We ran HSE06 on r²SCAN geometries on Sb-substituted SiGe (F-43m, 3.7% Sb occupancy on the Ge site, 8.7×10²⁰ cm⁻³) (chemically ordered alloy, periodic neutral impurities, r2SCAN lattice of the undoped host, spin-orbit coupling neglected) (remark: not checked against measurements) and found that its scattering potential of the dopant for conduction electrons (product of cell volume and r.m.s. matrix element, wave vector change 1.07 Å⁻¹, 0.12 eV from the band edge) is 24 eV Å³. We ran r²SCAN on R3m-structured InGaZnO4 with 7.7×10²⁰ Al atoms per cubic centimeter in place of 6.25% of its Zn atoms (crystalline, separate Ga and Zn layers, periodic dopants (q = 0), undoped r2SCAN cell, w/o SOC) (remark: not checked against measurements) and found that its scattering potential of the dopant for conduction electrons (product of cell volume and r.m.s. matrix element, wave vector change 0.60 Å⁻¹, 1.09 eV from the band edge) is 3 eV Å³. We ran TASK on r²SCAN geometries on Bi-doped Si (Fd-3m, 3.12 at.% substitutional Bi, 1.5×10²¹ cm⁻³) (periodic charge-neutral doping, pristine r2SCAN lattice constants, SOC not included) (remark: not checked against measurements) and found that its scattering potential of the dopant for conduction electrons (product of cell volume and r.m.s. matrix element, wave vector change 1.15 Å⁻¹, 0.13 eV from the band edge) is 71 eV Å³. When R3m-structured InGaZnO4 with 7.7×10²⁰ Ti atoms per cubic centimeter in place of 6.25% of its Zn atoms (crystalline, separate Ga and Zn layers, periodic dopants (q = 0), undoped r2SCAN cell, w/o SOC) is calculated with r²SCAN (remark: not checked against measurements), the scattering potential of the dopant for conduction electrons (product of cell volume and r.m.s. matrix element, wave vector change 0.60 Å⁻¹, 1.09 eV from the band edge) is 16 eV Å³. We ran HSE06 on r²SCAN geometries on 4H-SiC (P63mc) with N on 1.56% of the C sites (7.6×10²⁰ cm⁻³) (periodic array of neutral dopants, site beside 4 Si (quasi-cubic), at the undoped r2SCAN lattice, site symmetry 3m, no spin-orbit coupling) (remark: not checked against measurements; another form is close in energy, and other methods may prefer it) and found that its scattering potential of the dopant for conduction electrons (product of cell volume and r.m.s. matrix element, wave vector change 1.18 Å⁻¹, 0.00 eV from the band edge) is 120 eV Å³. When Fd-3m Ge_(1−x)Bi_x with x = 0.781% (3.4×10²⁰ substitutional Bi atoms per cm³) (periodic dopants in charge state q = 0, undoped lattice parameters from r2SCAN, w/o SOC, CB edge taken as Ec(L)) is calculated with r²SCAN (remark: not checked against measurements), the scattering potential of the dopant for conduction electrons (product of cell volume and r.m.s. matrix element, wave vector change 0.96 Å⁻¹, 0.02 eV from the band edge) is 34 eV Å³. When Sb-substituted SiGe (F-43m, 3.7% Sb occupancy on the Si site, 8.7×10²⁰ cm⁻³) (chemically ordered alloy, periodic neutral impurities, r2SCAN lattice of the undoped host, spin-orbit coupling neglected) is calculated with TASK on r²SCAN geometries (remark: not checked against measurements), the scattering potential of the dopant for conduction electrons (product of cell volume and r.m.s. matrix element, wave vector change 1.07 Å⁻¹, 0.12 eV from the band edge) is 35 eV Å³. When β-phase Ga2O3 (C2/m) at a doping level of 3.2×10²¹ cm⁻³ (Sn substituting for 8.33% of the Ga atoms) (ordered neutral dopants, site CN = 6 (O neighbors), undoped-host lattice (r2SCAN), site sym. m, w/o SOC) is calculated with HSE06 on r²SCAN geometries (remark: not checked against measurements), the scattering potential of the dopant for conduction electrons (product of cell volume and r.m.s. matrix element, wave vector change 0.87 Å⁻¹, 1.74 eV from the band edge) is 79 eV Å³. We ran HSE06 on r²SCAN geometries on In2O3 in the Ia-3 structure with 2.08% substitution of O by F (9.5×10²⁰ cm⁻³) (periodic charge-neutral doping, pristine r2SCAN lattice constants, SOC not included) (remark: not checked against measurements) and found that its scattering potential of the dopant for conduction electrons (product of cell volume and r.m.s. matrix element, wave vector change 0.62 Å⁻¹, 1.21 eV from the band edge) is 29 eV Å³. When SnO2 (P42/mnm) with Si on 6.25% of the Sn sites (1.7×10²¹ cm⁻³) (periodic array of neutral dopants, at the undoped r2SCAN lattice, no spin-orbit coupling) is calculated with r²SCAN (remark: not checked against measurements), the scattering potential of the dopant for conduction electrons (product of cell volume and r.m.s. matrix element, wave vector change 0.82 Å⁻¹, 1.90 eV from the band edge) is 40 eV Å³. We ran TASK on r²SCAN geometries on Fd-3m Ge_(1−x)P_x with x = 1.85% (8.1×10²⁰ substitutional P atoms per cm³) (periodic dopants in charge state q = 0, undoped lattice parameters from r2SCAN, w/o SOC, CB edge taken as Ec(L)) (remark: not checked against measurements) and found that its scattering potential of the dopant for conduction electrons (product of cell volume and r.m.s. matrix element, wave vector change 0.64 Å⁻¹, 0.25 eV from the band edge) is 68 eV Å³. When Fd-3m Si_(1−x)Sb_x with x = 0.463% (2.3×10²⁰ substitutional Sb atoms per cm³) (periodic charge-neutral doping, pristine r2SCAN lattice constants, SOC not included) is calculated with TASK on r²SCAN geometries (remark: not checked against measurements), the scattering potential of the dopant for conduction electrons (product of cell volume and r.m.s. matrix element, wave vector change 0.39 Å⁻¹, 0.00 eV from the band edge) is 28 eV Å³. We ran HSE06 on r²SCAN geometries on F-43m 3C-SiC with P impurities filling 6.25% of the C sites (N_P = 3.0×10²¹ cm⁻³) (periodic charge-neutral doping, pristine r2SCAN lattice constants, SOC not included) (remark: not checked against measurements) and found that its scattering potential of the dopant for conduction electrons (product of cell volume and r.m.s. matrix element, wave vector change 1.44 Å⁻¹, 0.00 eV from the band edge) is 75 eV Å³. When 4H-SiC (P63mc) with Sn on 1.56% of the C sites (7.6×10²⁰ cm⁻³) (periodic array of neutral dopants, site beside 4 Si (hexagonal), at the undoped r2SCAN lattice, site symmetry 3m, no spin-orbit coupling) is calculated with LAK on r²SCAN geometries (remark: not checked against measurements; another form is close in energy, and other methods may prefer it), the scattering potential of the dopant for conduction electrons (product of cell volume and r.m.s. matrix element, wave vector change 1.18 Å⁻¹, 0.00 eV from the band edge) is 120 eV Å³. We ran TASK on r²SCAN geometries on β-Ga2O3 (C2/m) with Hf on 8.33% of the Ga sites (3.2×10²¹ cm⁻³) (periodic array of neutral dopants, site beside 6 O, at the undoped r2SCAN lattice, no spin-orbit coupling) (remark: not checked against measurements) and found that its scattering potential of the dopant for conduction electrons (product of cell volume and r.m.s. matrix element, wave vector change 0.87 Å⁻¹, 1.74 eV from the band edge) is 22 eV Å³. When InGaZnO4 (R3m) with Nb on 6.25% of the Ga sites (7.7×10²⁰ cm⁻³) (crystal with Ga and Zn in separate layers, periodic array of neutral dopants, at the undoped r2SCAN lattice, site symmetry m, no spin-orbit coupling) is calculated with TASK on r²SCAN geometries (remark: not checked against measurements; another form is close in energy, and other methods may prefer it), the scattering potential of the dopant for conduction electrons (product of cell volume and r.m.s. matrix element, wave vector change 0.60 Å⁻¹, 1.09 eV from the band edge) is 51 eV Å³. When SnO2 (P42/mnm) doped on the Sn site at an atomic ratio Ta/(Ta + Sn) = 2.08% (5.7×10²⁰ cm⁻³) (periodic charge-neutral doping, pristine r2SCAN lattice constants, SOC not included) is calculated with TASK on r²SCAN geometries (remark: not checked against measurements), the scattering potential of the dopant for conduction electrons (product of cell volume and r.m.s. matrix element, wave vector change 0.57 Å⁻¹, 1.07 eV from the band edge) is 50 eV Å³. We ran r²SCAN on β-Ga2O3 (C2/m) with Zr on 1.67% of the Ga sites (6.3×10²⁰ cm⁻³) (periodic array of neutral dopants, site beside 6 O, at the undoped r2SCAN lattice, no spin-orbit coupling) (remark: not checked against measurements) and found that its scattering potential of the dopant for conduction electrons (product of cell volume and r.m.s. matrix element, wave vector change 0.56 Å⁻¹, 0.92 eV from the band edge) is 15 eV Å³. When ZnO (P63mc) with S on 6.25% of the O sites (2.6×10²¹ cm⁻³) (periodic array of neutral dopants, at the undoped r2SCAN lattice, no spin-orbit coupling) is calculated with TASK on r²SCAN geometries (remark: not checked against measurements), the scattering potential of the dopant for conduction electrons (product of cell volume and r.m.s. matrix element, wave vector change 0.60 Å⁻¹, 1.05 eV from the band edge) is 46 eV Å³. We ran r²SCAN on InGaZnO4 (R3m) with Sn on 11.1% of the Ga sites (1.4×10²¹ cm⁻³) (crystal with Ga and Zn in separate layers, periodic array of neutral dopants, at the undoped r2SCAN lattice, no spin-orbit coupling) (remark: not checked against measurements) and found that its scattering potential of the dopant for conduction electrons (product of cell volume and r.m.s. matrix element, wave vector change 0.73 Å⁻¹, 1.51 eV from the band edge) is 120 eV Å³. We ran r²SCAN on Te-substituted InAs (F-43m, 1.56% Te occupancy on the As site, 2.8×10²⁰ cm⁻³) (periodically repeated neutral impurity, at the pure host's r2SCAN+rVV10 lattice constants, SOC not included) (remark: not checked against measurements) and found that its scattering potential of the dopant for conduction electrons (product of cell volume and r.m.s. matrix element, wave vector change 0.45 Å⁻¹, 1.25 eV from the band edge) is 37 eV Å³. When β-phase Ga2O3 (C2/m) at a doping level of 3.2×10²¹ cm⁻³ (Nb substituting for 8.33% of the Ga atoms) (ordered neutral dopants, site CN = 6 (O neighbors), undoped-host lattice (r2SCAN), site sym. m, w/o SOC) is calculated with TASK on r²SCAN geometries (remark: not checked against measurements; dopant states pin the Fermi level, so the carrier count is an estimate), the scattering potential of the dopant for conduction electrons (product of cell volume and r.m.s. matrix element, wave vector change 0.87 Å⁻¹, 1.74 eV from the band edge) is 29 eV Å³. When InGaZnO4 (R3m) with Nb on 11.1% of the Ga sites (1.4×10²¹ cm⁻³) (crystal with Ga and Zn in separate layers, periodic array of neutral dopants, at the undoped r2SCAN lattice, site symmetry m, no spin-orbit coupling) is calculated with LAK on r²SCAN geometries (remark: not checked against measurements; another form is close in energy, and other methods may prefer it), the scattering potential of the dopant for conduction electrons (product of cell volume and r.m.s. matrix element, wave vector change 0.73 Å⁻¹, 1.51 eV from the band edge) is 51 eV Å³. We ran LAK on r²SCAN geometries on Sn-substituted SiGe (F-43m, 0.926% Sn occupancy on the Si site, 2.2×10²⁰ cm⁻³) (chemically ordered alloy, periodic neutral impurities, r2SCAN lattice of the undoped host, spin-orbit coupling neglected) (remark: not checked against measurements) and found that its scattering potential of the dopant for conduction electrons (product of cell volume and r.m.s. matrix element, wave vector change 0.38 Å⁻¹, 0.00 eV from the band edge) is 23 eV Å³. When Al-doped ZnO (P63mc, 2.08% of Zn sites substituted, 8.8×10²⁰ cm⁻³) (periodic charge-neutral doping, pristine r2SCAN lattice constants, SOC not included) is calculated with r²SCAN (remark: not checked against measurements), the scattering potential of the dopant for conduction electrons (product of cell volume and r.m.s. matrix element, wave vector change 0.60 Å⁻¹, 1.05 eV from the band edge) is 12 eV Å³. We ran TASK on r²SCAN geometries on GaN (P63mc) with Ge on 6.25% of the Ga sites (2.7×10²¹ cm⁻³) (periodic array of neutral dopants, at the undoped r2SCAN lattice, no spin-orbit coupling) (remark: not checked against measurements) and found that its scattering potential of the dopant for conduction electrons (product of cell volume and r.m.s. matrix element, wave vector change 0.61 Å⁻¹, 1.21 eV from the band edge) is 93 eV Å³. We ran LAK on r²SCAN geometries on crystalline InGaZnO4 (R3m) at a substitutional Zr doping level of 1.4×10²¹/cm³ (In-site fraction 11.1%) (crystalline, separate Ga and Zn layers, periodic dopants (q = 0), undoped r2SCAN cell, w/o SOC) (remark: not checked against measurements) and found that its scattering potential of the dopant for conduction electrons (product of cell volume and r.m.s. matrix element, wave vector change 0.73 Å⁻¹, 1.51 eV from the band edge) is 36 eV Å³. We ran TASK on r²SCAN geometries on crystalline InGaZnO4 (R3m) at a substitutional Zr doping level of 1.4×10²¹/cm³ (Ga-site fraction 11.1%) (crystalline, separate Ga and Zn layers, periodic dopants (q = 0), undoped r2SCAN cell, w/o SOC) (remark: not checked against measurements) and found that its scattering potential of the dopant for conduction electrons (product of cell volume and r.m.s. matrix element, wave vector change 0.73 Å⁻¹, 1.51 eV from the band edge) is 57 eV Å³. When InAs (F-43m) with Sn on 3.12% of the In sites (5.6×10²⁰ cm⁻³) (periodic array of neutral dopants, at the undoped r2SCAN+rVV10 lattice, no spin-orbit coupling) is calculated with LAK on r²SCAN geometries (remark: not checked against measurements), the scattering potential of the dopant for conduction electrons (product of cell volume and r.m.s. matrix element, wave vector change 0.90 Å⁻¹, 1.27 eV from the band edge) is 170 eV Å³. We ran TASK on r²SCAN geometries on F-43m 3C-SiC with N impurities filling 6.25% of the C sites (N_N = 3.0×10²¹ cm⁻³) (periodic charge-neutral doping, pristine r2SCAN lattice constants, SOC not included) (remark: not checked against measurements) and found that its scattering potential of the dopant for conduction electrons (product of cell volume and r.m.s. matrix element, wave vector change 1.44 Å⁻¹, 0.00 eV from the band edge) is 37 eV Å³. We ran r²SCAN on In2O3 in the Ia-3 structure with 3.12% substitution of In by Lu (9.5×10²⁰ cm⁻³) (periodic neutral impurity centers of point group 2, first coordination shell of 6 O, pristine r2SCAN lattice vectors, non-SOC calculation) (remark: not checked against measurements; another form is close in energy, and other methods may prefer it) and found that its scattering potential of the dopant for conduction electrons (product of cell volume and r.m.s. matrix element, wave vector change 0.62 Å⁻¹, 1.21 eV from the band edge) is 44 eV Å³. We ran r²SCAN on crystalline InGaZnO4 (R3m) at a substitutional Ge doping level of 1.4×10²¹/cm³ (Ga-site fraction 11.1%) (crystalline, separate Ga and Zn layers, periodic dopants (q = 0), undoped r2SCAN cell, w/o SOC) (remark: not checked against measurements) and found that its scattering potential of the dopant for conduction electrons (product of cell volume and r.m.s. matrix element, wave vector change 0.73 Å⁻¹, 1.51 eV from the band edge) is 53 eV Å³.